* 3C-SiC in F-43m, interstitial P, charge +5, no free-carrier scattering: HSE06 (partly with r2SCAN force constants) + T-matrix and Boltzmann transport (remark: the same calculation in r2SCAN missed its lab check on dopants that give free carriers; the defect's scattering is probably a little low; may not be converged in the phonon mesh) defect concentration for a 10% reduction in lattice thermal conductivity at 300 K 5.1e+18 per cm³, defect concentration for a 50% reduction in lattice thermal conductivity at 300 K 9.9e+19 per cm³